AlGeO3 (space group P-31m), temperature: 300; Boltzmann equation in PBEsol; mean κ_L at room temperature (BTE, PBEsol) 39.64 W/(m K); lattice thermal conductivity along the least conductive direction at room temperature (BTE, PBEsol) 28.58 W/(m K); lattice thermal conductivity anisotropy κ_max/κ_min at room temperature (PBEsol, BTE) 1.58; average phonon linewidth-to-frequency ratio at room temperature from the Boltzmann transport equation with PBEsol 0.65 %; coherence fraction κ_C/κ_L at room temperature (PBEsol, BTE) 1.35 %
Cd3BeTe4 (space group P-43m), temperature: 300; Boltzmann equation in PBEsol; mean κ_L at room temperature (BTE, PBEsol) 4.62 W/(m K); lattice thermal conductivity along the least conductive direction at room temperature (BTE, PBEsol) 4.62 W/(m K); lattice thermal conductivity anisotropy κ_max/κ_min at room temperature (PBEsol, BTE) 1.00; average phonon linewidth-to-frequency ratio at room temperature from the Boltzmann transport equation with PBEsol 1.24 %; coherence fraction κ_C/κ_L at room temperature (PBEsol, BTE) 2.19 %
chalcopyrite AgInS2 (space group I-42d), temperature: 300; Boltzmann equation in PBEsol; mean κ_L at room temperature (BTE, PBEsol) 1.44 W/(m K); lattice thermal conductivity along the least conductive direction at room temperature (BTE, PBEsol) 1.39 W/(m K); lattice thermal conductivity anisotropy κ_max/κ_min at room temperature (PBEsol, BTE) 1.09; average phonon linewidth-to-frequency ratio at room temperature from the Boltzmann transport equation with PBEsol 2.41 %; coherence fraction κ_C/κ_L at room temperature (PBEsol, BTE) 6.32 %
Ba3Ga3NbSi2O14 (space group P321), temperature: 300; Boltzmann equation in PBEsol; mean κ_L at room temperature (BTE, PBEsol) 2.30 W/(m K); lattice thermal conductivity along the least conductive direction at room temperature (BTE, PBEsol) 1.96 W/(m K); lattice thermal conductivity anisotropy κ_max/κ_min at room temperature (PBEsol, BTE) 1.52; average phonon linewidth-to-frequency ratio at room temperature from the Boltzmann transport equation with PBEsol 3.01 %; coherence fraction κ_C/κ_L at room temperature (PBEsol, BTE) 17.93 %
Y4Zr3O12 (space group P-1), temperature: 300, grain: 20; Boltzmann equation in PBEsol; mean κ_L at room temperature (BTE, PBEsol) 5.88 W/(m K); lattice thermal conductivity along the least conductive direction at room temperature (BTE, PBEsol) 4.78 W/(m K); lattice thermal conductivity anisotropy κ_max/κ_min at room temperature (PBEsol, BTE) 1.44; average phonon linewidth-to-frequency ratio at room temperature from the Boltzmann transport equation with PBEsol 2.23 %; coherence fraction κ_C/κ_L at room temperature (PBEsol, BTE) 9.71 %; PBEsol mean LTC in 20 nm grains at room temperature from Boltzmann transport theory 2.61 W/(m K)
Ca2ScSbO6 (space group P21/c), temperature: 300; Boltzmann equation in PBEsol; mean κ_L at room temperature (BTE, PBEsol) 6.00 W/(m K); lattice thermal conductivity along the least conductive direction at room temperature (BTE, PBEsol) 5.82 W/(m K); lattice thermal conductivity anisotropy κ_max/κ_min at room temperature (PBEsol, BTE) 1.09; average phonon linewidth-to-frequency ratio at room temperature from the Boltzmann transport equation with PBEsol 2.07 %; coherence fraction κ_C/κ_L at room temperature (PBEsol, BTE) 9.31 %
ordered Mg0.5Zn0.5S (space group P-4m2), temperature: 300; Boltzmann equation in PBEsol; mean κ_L at room temperature (BTE, PBEsol) 16.76 W/(m K); lattice thermal conductivity along the least conductive direction at room temperature (BTE, PBEsol) 14.95 W/(m K); lattice thermal conductivity anisotropy κ_max/κ_min at room temperature (PBEsol, BTE) 1.18; average phonon linewidth-to-frequency ratio at room temperature from the Boltzmann transport equation with PBEsol 1.19 %; coherence fraction κ_C/κ_L at room temperature (PBEsol, BTE) 0.72 %
OII-TiO2, temperature: 300; Boltzmann equation in PBEsol; mean κ_L at room temperature (BTE, PBEsol) 5.94 W/(m K); lattice thermal conductivity along the least conductive direction at room temperature (BTE, PBEsol) 4.72 W/(m K); lattice thermal conductivity anisotropy κ_max/κ_min at room temperature (PBEsol, BTE) 1.43; average phonon linewidth-to-frequency ratio at room temperature from the Boltzmann transport equation with PBEsol 3.40 %; coherence fraction κ_C/κ_L at room temperature (PBEsol, BTE) 15.00 % [measured: TiO2 (phase not stated): thermal conductivity = 9 W/(m K) (approximate value)]
ilmenite-type ZnSnO3 (space group R-3), temperature: 300; Boltzmann equation in PBEsol; mean κ_L at room temperature (BTE, PBEsol) 6.24 W/(m K); lattice thermal conductivity along the least conductive direction at room temperature (BTE, PBEsol) 5.35 W/(m K); lattice thermal conductivity anisotropy κ_max/κ_min at room temperature (PBEsol, BTE) 1.25; average phonon linewidth-to-frequency ratio at room temperature from the Boltzmann transport equation with PBEsol 2.50 %; coherence fraction κ_C/κ_L at room temperature (PBEsol, BTE) 5.00 %
Dy2TeS2 (space group Immm), temperature: 300; Boltzmann equation in PBEsol; mean κ_L at room temperature (BTE, PBEsol) 2.28 W/(m K); lattice thermal conductivity along the least conductive direction at room temperature (BTE, PBEsol) 1.33 W/(m K); lattice thermal conductivity anisotropy κ_max/κ_min at room temperature (PBEsol, BTE) 2.34; average phonon linewidth-to-frequency ratio at room temperature from the Boltzmann transport equation with PBEsol 7.90 %; coherence fraction κ_C/κ_L at room temperature (PBEsol, BTE) 4.23 %
Ba2CaUO6 (space group P21/c), temperature: 300; Boltzmann equation in PBEsol; mean κ_L at room temperature (BTE, PBEsol) 1.65 W/(m K); lattice thermal conductivity along the least conductive direction at room temperature (BTE, PBEsol) 1.60 W/(m K); lattice thermal conductivity anisotropy κ_max/κ_min at room temperature (PBEsol, BTE) 1.09; average phonon linewidth-to-frequency ratio at room temperature from the Boltzmann transport equation with PBEsol 4.60 %; coherence fraction κ_C/κ_L at room temperature (PBEsol, BTE) 22.07 %
chalcopyrite ZnGeP2 (space group I-42d), temperature: 300; Boltzmann equation in PBEsol; mean κ_L at room temperature (BTE, PBEsol) 40.72 W/(m K); lattice thermal conductivity along the least conductive direction at room temperature (BTE, PBEsol) 40.67 W/(m K); lattice thermal conductivity anisotropy κ_max/κ_min at room temperature (PBEsol, BTE) 1.00; average phonon linewidth-to-frequency ratio at room temperature from the Boltzmann transport equation with PBEsol 0.59 %; coherence fraction κ_C/κ_L at room temperature (PBEsol, BTE) 0.56 % [measured: thermal conductivity = 0.35 W/(cm K) (chalcopyrite, single crystal)]
stannite CuZn2InSe4, temperature: 300; Boltzmann equation in PBEsol; mean κ_L at room temperature (BTE, PBEsol) 9.26 W/(m K); lattice thermal conductivity along the least conductive direction at room temperature (BTE, PBEsol) 9.17 W/(m K); lattice thermal conductivity anisotropy κ_max/κ_min at room temperature (PBEsol, BTE) 1.02; average phonon linewidth-to-frequency ratio at room temperature from the Boltzmann transport equation with PBEsol 1.96 %; coherence fraction κ_C/κ_L at room temperature (PBEsol, BTE) 1.65 %
CaPtO3 (space group Cmcm), temperature: 300; Boltzmann equation in PBEsol; mean κ_L at room temperature (BTE, PBEsol) 24.41 W/(m K); lattice thermal conductivity along the least conductive direction at room temperature (BTE, PBEsol) 10.83 W/(m K); lattice thermal conductivity anisotropy κ_max/κ_min at room temperature (PBEsol, BTE) 3.91; average phonon linewidth-to-frequency ratio at room temperature from the Boltzmann transport equation with PBEsol 0.80 %; coherence fraction κ_C/κ_L at room temperature (PBEsol, BTE) 0.91 %
CdSiP2 (space group I-42d), temperature: 300, grain: 20; Boltzmann equation in PBEsol; mean κ_L at room temperature (BTE, PBEsol) 11.96 W/(m K); lattice thermal conductivity along the least conductive direction at room temperature (BTE, PBEsol) 11.15 W/(m K); lattice thermal conductivity anisotropy κ_max/κ_min at room temperature (PBEsol, BTE) 1.11; average phonon linewidth-to-frequency ratio at room temperature from the Boltzmann transport equation with PBEsol 0.90 %; coherence fraction κ_C/κ_L at room temperature (PBEsol, BTE) 0.83 %; PBEsol mean LTC in 20 nm grains at room temperature from Boltzmann transport theory 1.95 W/(m K) [measured: thermal conductivity = 13.6 W/(m K) (chalcopyrite, single crystal)]
Ti3SiO8 (space group P-43m), temperature: 300, grain: 20; Boltzmann equation in PBEsol; mean κ_L at room temperature (BTE, PBEsol) 3.82 W/(m K); lattice thermal conductivity along the least conductive direction at room temperature (BTE, PBEsol) 3.82 W/(m K); lattice thermal conductivity anisotropy κ_max/κ_min at room temperature (PBEsol, BTE) 1.00; average phonon linewidth-to-frequency ratio at room temperature from the Boltzmann transport equation with PBEsol 4.33 %; coherence fraction κ_C/κ_L at room temperature (PBEsol, BTE) 24.80 %; PBEsol mean LTC in 20 nm grains at room temperature from Boltzmann transport theory 3.09 W/(m K)